DFT results

crystal, case, functional, remark, energy shift of the bands in cation layer 7 upon defect formation (E_F set to zero) [eV], energy shift of the bands in cation layer 8 upon defect formation (E_F set to zero) [eV]
a shorted capacitor of wurtzite Al0.67Sc0.33N (0001) between Ti-ended TiN(111) electrodes, "8 cation planes thick, ordered alloy with zigzag chains of the rarer cation, rock-salt TiN strained to fit the film, abrupt single-domain model, polarized from bottom to top, with one added H atom in the layer of cation plane 5 from the bottom, one per 55 Å², neutral cell, planes counted from the interface that the polarization points away from", r2SCAN+rVV10, not checked against measurements; the electrode is strained by up to 5.6%, -0.37, -0.18